{"compound": "Al₂As₃Ga", "space_group": "P6₃mc", "method": "HSE06 with spin-orbit coupling where it matters, over all directions", "effective mass of electrons [m_0]": 0.13}
{"compound": "CSi", "space_group": "Pnnm", "method": "r2SCAN, without spin-orbit coupling, over all directions", "effective mass of electrons [m_0]": 0.37, "observed": "CSi (α, wurtzite, P63mc): electron mass 0.6 m_e"}
{"compound": "CsHgSmTe₃", "space_group": "Cmcm", "method": "HSE06 with spin-orbit coupling where it matters, over all directions", "remark": "without spin-orbit coupling", "effective mass of electrons [m_0]": 0.32}
{"compound": "GeMg₂S₄", "space_group": "Imma", "method": "r2SCAN+rVV10, without spin-orbit coupling, over all directions", "effective mass of electrons [m_0]": 0.44}
{"compound": "As₄CaGa₂Si₂", "space_group": "R3̄m", "system": "carriers: electrons", "method": "HSE06 with spin-orbit coupling where it matters, over all directions", "effective mass of electrons [m_0]": 0.29}
{"compound": "In₂MgS₄", "space_group": "R3̄m", "method": "HSE06 with spin-orbit coupling where it matters, over all directions", "effective mass of electrons [m_0]": 0.35}
{"compound": "Al₂OSe₂", "space_group": "P3̄m1", "method": "r2SCAN meta-GGA", "effective mass of electrons [m_0]": 0.27}
{"compound": "Al2Si5C5N2", "space_group": "R3m", "method": "HSE06 with spin-orbit coupling where it matters, over all directions", "effective mass of electrons [m_0]": 0.38}